Simulation summary

## Ba2Sc2O5 [Pbam]
r2SCAN+rVV10 results
shear modulus: 55 GPa
Young's modulus: 141 GPa

## ZnGaPS [Pmm2]
r2SCAN results
shear modulus: 44 GPa
Young's modulus: 112 GPa

## CaCoSi₂ (calcium cobalt silicide) [#11]
r2SCAN results
shear modulus: 69 GPa
Young's modulus: 171 GPa

## CdAl4As4S [R3m]
r2SCAN results
shear modulus: 38 GPa
Young's modulus: 97 GPa

## Ti-Nb-In compound Ti₄NbIn₃ [#139]
r2SCAN results
shear modulus: 49 GPa
Young's modulus: 128 GPa

## strontium peroxide [#139]
r2SCAN results
shear modulus: 48.8 GPa
Young's modulus: 123 GPa

## Sc₂ZrN₃ (scandium zirconium nitride) [#164]
r2SCAN results
shear modulus: 174 GPa
Young's modulus: 416 GPa

## Ru4ZnSi3 [P4/mmm]
r2SCAN results
shear modulus: 121 GPa
Young's modulus: 314 GPa

## potassium disulfide [#189]
r2SCAN+rVV10 results
shear modulus: 11 GPa
Young's modulus: 28 GPa

## Bi₂ClLaO₄ [#14]
r2SCAN results
shear modulus: 25 GPa
Young's modulus: 66 GPa

## V-Ga compound V₈Ga [#148]
r2SCAN results
shear modulus: 52 GPa
Young's modulus: 140 GPa

## Ba3Ni2O6 [I4/mmm]
r2SCAN results
shear modulus: 51 GPa
Young's modulus: 131 GPa